First-principles data

Boltzmann equation in r²SCAN predicts that CuIn2AsTe2 (space group I-4m2) (remark: without scattering by electrons) has a lattice thermal conductivity anisotropy ratio κ_max/κ_min at 300 K (BTE, r2SCAN) of 1.44, a smallest principal value of the lattice thermal conductivity tensor at 300 K calculated with the r²SCAN functional of 6.70 W/m·K and an average lattice thermal conductivity at 300 K from the Boltzmann transport equation with r2SCAN of 8.75 W/m·K.
Boltzmann equation in r²SCAN predicts that Cu2GaS3 (space group Cc, #9) (remark: without scattering by electrons; metallic, and in good metals electrons carry most of the heat; the lattice part leaves out scattering by electrons, so may be too high) has a lattice thermal conductivity anisotropy ratio κ_max/κ_min at 300 K (BTE, r2SCAN) of 1.15, a lowest directional κL at 300 K (r2SCAN, phonon BTE) of 16.20 W/m·K and an average lattice thermal conductivity at 300 K from the Boltzmann transport equation with r2SCAN of 16.99 W/m·K.